Computed values

crystal  space group  functional  mean Bader basin volume V_Bader of Ba [Å^3]  mean Bader basin volume V_Bader of Y [Å^3]  mean Bader basin volume V_Bader of O [Å^3]
BaY2O4  Pnma  DFT-r2SCAN  22.4  12.6  15.4